First-principles data

HSE06 hybrid DFT gives rhombohedral Zn₇S₄Se₃ (R3) a calculated largest energy gap near the Fermi level of 2.827 eV and a calculated energy separation between the highest filled and lowest empty states of 2.827 eV.
r2SCAN+rVV10 predicts that the tetragonal CaRhGa₃ (100) surface (I4mm) (8.4 Å film) has a WF of 3.68 eV.
HISS gives a W substitutional on Mo in tetragonal TiMoAl₄ (I-4m2) (1 in 4) a N(E) within ~0.4 eV of EF of 0.299 states/eV per atom.
TM gives monoclinic Zr₂SSe₂Te (Cm) a N(E) within ~0.2 eV of EF of 0.081 states/eV per atom.
PET-MAD-S 1.6 (machine-learned potential) gives monoclinic Hf₄TaNb₂C₇ (Cm) a mean atomic volume of 11.8 Å3/atom.
HSE06 hybrid DFT gives S substituting for O in BaPtBiO6 (P312) (1 in 18) (remark: doubtful: the cells may differ in a second way, such as a distortion that only some of them made, so their differences needn't come from the stated change) a N(E) within ~0.4 eV of EF of 0.245 states/eV per atom.
MS0 gives a (001)-cut slab of TlCO₂H (about 9 Å thick, with S for the outermost O) an ionization energy of 6.12 eV.
r2SCAN meta-GGA gives a Pd substitutional on In in β-W-type Nb₃In (1 in 8) a N(E) within ~0.4 eV of EF of 1.183 states/eV per atom.
r2SCAN meta-GGA gives the (100) surface of Ga2AlN2P (Imm2) (5.1 Å film) a conduction band minimum below the vacuum level of 3.92 eV.
r2SCAN+SOC predicts that the tetragonal La₃Zn₂Al (110) surface (P4/mmm) (5.2 Å film) has a WF of 2.77 eV.
As measured, undoped CuGaSe2 (chalcopyrite, I-42d) has a band gap of 1.73 eV (low temperature). DD-RSH-CAM gives a Rh substitutional on Cu in chalcopyrite CuGaSe₂ (1 in 8) a calculated largest energy gap near the Fermi level of 0.707 eV, a calculated energy separation between the highest filled and lowest empty states of 0.000 eV, a total magnetic moment per cell of 2 Bohr magnetons and a maximum spin magnetic moment on a single atom of 1.379 Bohr magnetons.
SOGGA gives a neutral vacant W site in rhombohedral WPt₅ (R32) (24-atom cell) a N(E) within ~0.4 eV of EF of 0.897 states/eV per atom.